At the RPBE level, Si5C3Ge2(100) surface (C2, monoclinic) (15.3-Å-thick slab) (remark: doubtful: it includes the strain energy of another functional's geometry) shows a surface energy of 1.35 J/m2.
According to r2SCAN, PdNiSi2(001) surface (P21/m, monoclinic) (11.9-Å-thick slab) (remark: doubtful: it includes the strain energy of another functional's geometry) has a surface energy of 1.79 J/m2.